Calculated properties

NiAs-type CrTe (P63/mmc), (20-21) surface by r2SCAN -> work function Φ 4.43 eV
Hf<sub>3</sub>O (10-11) surface (R-3c, rhombohedral) by PBEsol -> work function Φ 3.30 eV
VMn<sub>2</sub>C (201) surface (Pnma, orthorhombic) by r2SCAN -> work function Φ 4.12 eV
Mn<sub>3</sub>Al (0001) surface (P6<sub>3</sub>/mmc, hexagonal) by r2SCAN -> work function Φ 4.39 eV
2H-Ge (10-13) surface by r2SCAN -> work function Φ 4.54 eV; vs expt.: Ge (Fd-3m): work function = 4.5 eV (contact potential)
ScCuSi (20-21) surface (P-62m, hexagonal) by r2SCAN -> work function Φ 4.05 eV
CmNi (111) surface (Cmcm, orthorhombic) by r2SCAN -> work function Φ 3.21 eV
LuCr2Ga4 (I4/mmm), (301) surface by PBEsol -> work function Φ 4.08 eV
CoNiGe (101) surface (Pnma, orthorhombic) by r2SCAN -> work function Φ 4.61 eV
MnPd4H (Cmmm), (010) surface by r2SCAN -> work function Φ 4.93 eV
Ta4C3 (P4122), (210) surface by r2SCAN -> work function Φ 3.53 eV
Ni<sub>2</sub>Pd<sub>13</sub> (2-10) surface (P-1, triclinic) by r2SCAN -> work function Φ 5.05 eV
U<sub>2</sub>Ir<sub>3</sub>Zn (10-11) surface (P6<sub>3</sub>/mmc, hexagonal) by r2SCAN -> work function Φ 3.11 eV
Fe4Be3Si (I4/mcm), (112) surface by PBEsol -> work function Φ 4.84 eV
ZrMnBe2B2 (P-3m1), (01-12) surface by r2SCAN -> work function Φ 4.43 eV
YFeC2 (Amm2), (100) surface by r2SCAN -> work function Φ 2.10 eV
Fe<sub>2</sub>AlB<sub>2</sub> (061) surface (Cmmm, orthorhombic) by PBEsol -> work function Φ 4.74 eV
FePtGa (P63/mmc), (0001) surface by r2SCAN -> work function Φ 4.26 eV
BiTi<sub>11</sub>N<sub>11</sub> (001) surface (I4/mmm, tetragonal) by r2SCAN -> work function Φ 4.51 eV
Co<sub>2</sub>CrGe Heusler alloy (211) surface by r2SCAN+rVV10 -> work function Φ 4.31 eV
Mn<sub>3</sub>Ni<sub>4</sub>Ge (100) surface (P4/mmm, tetragonal) by r2SCAN -> work function Φ 4.09 eV
LaCo<sub>2</sub> (100) surface (I4<sub>1</sub>/amd, tetragonal) by r2SCAN -> work function Φ 3.28 eV
Sm2CrNiSi4 (Pmmn), (012) surface by r2SCAN -> work function Φ 2.95 eV
TiMoC2 (R-3m), (10-14) surface by r2SCAN -> work function Φ 3.88 eV
TaNb<sub>4</sub>Fe<sub>4</sub>P<sub>4</sub> (001) surface (I4/m, tetragonal) by r2SCAN -> work function Φ 4.17 eV
KBaFe<sub>3</sub>CoAs<sub>4</sub> (010) surface (Ccc2, orthorhombic) by r2SCAN -> work function Φ 1.40 eV
Ni4Pd (Immm), (110) surface by r2SCAN+rVV10 -> work function Φ 4.89 eV
Mn2P (Fm-3m), (210) surface by r2SCAN -> work function Φ 4.46 eV
NaHgBi (210) surface (Pnma, orthorhombic) by r2SCAN+rVV10 -> work function Φ 3.99 eV
FeTh<sub>2</sub>N<sub>4</sub> (112) surface (I4/mmm, tetragonal) by PBEsol -> work function Φ 3.24 eV
Mn<sub>2</sub>CuAl<sub>3</sub> (101) surface (C2/m, monoclinic) by r2SCAN -> work function Φ 4.53 eV
RuOs<sub>2</sub>O<sub>6</sub> (210) surface (Pbcn, orthorhombic) by r2SCAN -> work function Φ 5.30 eV